DFT-PBEsol gives GeSiC (Ima2) a density of states within about 0.2 eV of the Fermi energy of 0.402 states/eV per atom.

EV93 predicts that SnCu2Te3 (Cc) (P1 configuration) has a density of states within about 0.4 eV of the Fermi energy of 0.198 states/eV per atom.

PET-MAD-S 1.6 (machine-learned potential) gives InGa4AlP6 (Pmm2) a bulk modulus of 76 GPa.

hybrid DFT (HSE06) predicts that CuAg2NTe4 (I-4) has a calculated energy band gap of 0.00 eV.

r2SCAN+D3(BJ) predicts that S (P21/c) (-3.6% uniaxial strain along [001], other dimensions held) has a hole conductivity effective mass (directional harmonic mean) of 1.163 m_e, an E(ε) − E(0) of 2.245 meV/atom and a longitudinal stress in uniaxial tension (+) or compression (−) of -0.700 GPa.

hybrid DFT (HSE06) predicts that anatase-type ZrO2 has a ΔHf of -3.64 eV/atom. Experiment gives ZrO2 (baddeleyite, P21/c) a formation enthalpy of -1100.6 kJ/mol.

MACE-MPA-0 (machine-learned potential) gives Ba2SnTiO6 (P4/mmm) (started as P4/mmm) an atomic volume of 13.8 Å³ per atom.

hybrid DFT (HSE06) gives Bi2LaO4Cl (P4/mmm) an atomic volume of 17.8 Å³ per atom.

DFT-PBEsol gives CoPSe (P21/c) (remark: without LO-TO splitting) a maximum zone-center phonon frequency (no LO-TO splitting) of 430 cm⁻¹.

Stillinger-Weber (force field) gives Zn5Cd2Se7 (R3m) (remark: without LO-TO splitting) a maximum zone-center phonon frequency (no LO-TO splitting) of 328 cm⁻¹.

DFT (r2SCAN) gives Hf5TiC4N2 (C2/m) an average distance from the Ti site to its 6 nearest neighbors of 2.267 Å.

DFT (r2SCAN) predicts that Ti3CrCN (Amm2) (spins 120° spiral) has a magnetization M of 0.00 Bohr magnetons per atom.